formula; space group; case; functional; result
BeMg3Te4; Cm; -1.5% uniaxial strain along [010]; SCAN+rVV10; "energy relative to the unstrained cell 1.049 meV/atom; uniaxial stress, positive in tension -0.737 GPa"
As3 Hg1 Mg1 P1 Sn2; P1, triclinic; +1.5% biaxial strain in the (001) plane; PET-OMat-S (machine-learned potential); "energy relative to the unstrained cell 2.456 meV/atom; mean in-plane stress, positive in tension 0.904 GPa"